Computed values

Crystal; Space group; Case; Method; Remark; Result
ordered Hf0.5Zr0.5O2; Cmmm; substitutional S on the O site (S_{O}), 4j site coordinated to 2 Hf and 1 Zr atoms, average bond length 2.10 Å; HSE06; -; "r_min(S–O), charge state q = +6 1.50 Å; S displacement from the ideal lattice site, charge state +6 1.83 Å; r_min(S–O), charge state q = +4 1.58 Å; S displacement from the ideal lattice site, charge state +4 1.76 Å; r_min(S–Hf), charge state q = 0 2.44 Å; S displacement from the ideal lattice site, charge state 0 0.64 Å"
IGZO (ZnInGaO4); R3m; substitutional S on the O site (S_{O}), at the 3a Wyckoff position with 1 Ga + 3 Zn neighbours, average distance 1.98 Å; HSE06; -; "r_min(S–O), charge state q = +6 1.53 Å; S displacement from the ideal lattice site, charge state +6 1.88 Å; r_min(S–Zn), charge state q = 0 2.23 Å; S displacement from the ideal lattice site, charge state 0 0.20 Å"
alpha-TeO2; P41212; S on O's site; DD-RSH-CAM; -; "r_min(S–O), charge state q = +4 1.54 Å; S displacement from the ideal lattice site, charge state +4 1.03 Å; r_min(S–Te), charge state q = 0 2.32 Å; S displacement from the ideal lattice site, charge state 0 0.45 Å; r_min(S–Te), charge state q = -2 2.31 Å; S displacement from the ideal lattice site, charge state -2 0.38 Å"
t-hafnium(IV) oxide; -; substitutional S on the O site (S_{O}); r²SCAN; this charge state isn't settled; "r_min(S–O), charge state q = +4 1.60 Å; S displacement from the ideal lattice site, charge state +4 1.19 Å; r_min(S–O), charge state q = +2 1.68 Å; S displacement from the ideal lattice site, charge state +2 0.13 Å; r_min(S–Hf), charge state q = 0 2.40 Å; S displacement from the ideal lattice site, charge state 0 0.28 Å"